LiCuClBr in P3m1
functional: PET-MAD-S 1.6 (machine-learned potential)
remark: without LO-TO splitting
top optical phonon: 370 cm-1

ordered Li2S0.5Se0.5 in R-3m
functional: PBE+D4
remark: without LO-TO splitting
top optical phonon: 424 cm-1

MoGeSi in Fdd2
functional: PET-MAD-S 1.6 (machine-learned potential)
remark: without LO-TO splitting
top optical phonon: 356 cm-1

CoPt3Ni2 in P4/mmm
functional: PET-OMat-S (machine-learned potential)
remark: without LO-TO splitting
top optical phonon: 234 cm-1

CrAlB3 in Cm
functional: PET-OMat-S (machine-learned potential)
remark: without LO-TO splitting
top optical phonon: 807 cm-1

CeAgCuGe2 in I-4m2
functional: DFT-PBE
remark: without LO-TO splitting
top optical phonon: 252 cm-1

ordered RuGe0.5Si0.5 in P21
functional: DFT-PBE
remark: without LO-TO splitting
top optical phonon: 413 cm-1

CoPdSi2 in P21
functional: SevenNet-0 (machine-learned potential)
remark: without LO-TO splitting
top optical phonon: 358 cm-1

ordered Cd0.8Zn0.2Te in Imm2
functional: PET-MAD-S 1.6 (machine-learned potential)
remark: without LO-TO splitting
top optical phonon: 173 cm-1

CdHgZn3S5 in R3m
functional: Stillinger-Weber (force field)
remark: without LO-TO splitting
top optical phonon: 454 cm-1

In2GaAlSb4 in Cm
functional: DFT-PBE
remark: without LO-TO splitting
top optical phonon: 293 cm-1

TiWCN in P3m1
functional: PET-MAD-S 1.6 (machine-learned potential)
remark: without LO-TO splitting
top optical phonon: 732 cm-1

Hg2Zn3S4Se in R3m
functional: PET-MAD-S 1.6 (machine-learned potential)
remark: without LO-TO splitting
top optical phonon: 325 cm-1

Co2CuAl in C2/c
functional: EAM (force field)
remark: without LO-TO splitting
top optical phonon: 352 cm-1

LiZrNbCu in Pmm2
functional: MACE-MPA-0 (machine-learned potential)
remark: without LO-TO splitting
top optical phonon: 399 cm-1

V3Si4As2 in C222
functional: PET-MAD-S 1.6 (machine-learned potential)
remark: without LO-TO splitting
top optical phonon: 440 cm-1